| crystal | space group | theory | volume per atom [Å³ per atom] |
|---|---|---|---|
| SrLaCu<sub>2</sub>As<sub>2</sub> | P-3m1, No. 164 | vdW-DF3-opt2 | 22 |